DFT results

DyNiSb₂ (P4/nmm) by r2SCAN meta-GGA => Re εr at 633 nm wavelength -2.0, ε″(633 nm) 8.9
Y₂Te₅ (Cmcm) by r²SCAN+rVV10 => Re εr at 633 nm wavelength 0.51, ε″(633 nm) 3.3
RhIrO4 (I41md) by r2SCAN meta-GGA => Re εr at 633 nm wavelength 3.0, ε″(633 nm) 4.2
V5Mo3 (Cmmm) by r2SCAN meta-GGA => Re εr at 633 nm wavelength -2.3, ε″(633 nm) 28